Computed values

formula & space group & system & theory & result \\
\hline
Ta4Mn5Al & P4/mmm & - & PBEsol+DMFT & largest lasting moment of a d shell in the paramagnet 0.904 μB; largest instantaneous moment of a d shell 2.086 μB \\
Cd2MgS2Te & P3m1, trigonal & (11-20) surface, 8.5 Å film & HSE06 & surface energy 0.3 J/m2 \\
CdPb2SeTe2 & Imm2, orthorhombic & - & PBEsol & energy of formation -0.4 eV/atom \\
Al5Rh4Ti & P4/mmm, tetragonal & (110) surface, 4.2 Å film & HISS & calculated band gap 0.0 eV \\